Crystal, Symmetry, Functional, Remark, Result
Mn2FeIn, "F-43m, No. 216", PET-OMat-S (machine-learned potential), not the ground state; without LO-TO splitting, highest-frequency Γ mode without LO–TO splitting 250 cm⁻¹
CdGa2PbAs4, I-42m, PBEsol, -, polycrystalline shear modulus in the Voigt-Reuss-Hill approximation 27.75 GPa; E_Hill 71.73 GPa; elastic stiffness constant C11 81.29 GPa; elastic stiffness constant C12 45.83 GPa; elastic stiffness constant C13 44.90 GPa; elastic stiffness constant C33 84.01 GPa